Calculated properties

| compound | symmetry | case | theory | result |
|---|---|---|---|---|
| 2H-NbSe2 | P63/mmc, #194 | +2% uniaxial strain along [11-20] | LDA | density of states within about 0.2 eV of the Fermi level 0.937 states/eV per atom; energy relative to the unstrained cell 3.056 meV/atom; uniaxial stress, positive in tension 2.356 GPa |
| Mo2SnSe6 | Cm | -1.6% biaxial strain in the (001) plane | rev-vdW-DF2 | density of states within about 0.2 eV of the Fermi level 0.327 states/eV per atom; energy relative to the unstrained cell 3.597 meV/atom; mean in-plane stress, positive in tension -1.454 GPa |
| Al2SeSCl2 | Pm, #6 | -1.2% uniaxial strain along [010] | PET-OMAD-S+D3(BJ) (machine-learned potential) | energy relative to the unstrained cell 0.757 meV/atom; uniaxial stress, positive in tension -0.897 GPa |
| Mg2Cd3ZnS6 | P2/m | -2% uniaxial strain along [001] | PET-OMat-S (machine-learned potential) | energy relative to the unstrained cell 2.163 meV/atom; uniaxial stress, positive in tension -1.730 GPa |